{"compound": "tetragonal AlCo2Hf2InIr2", "space_group": "P-4m2", "method": "PET-OMat-S (machine-learned potential)", "atomic volume [Å3/atom]": 15.7}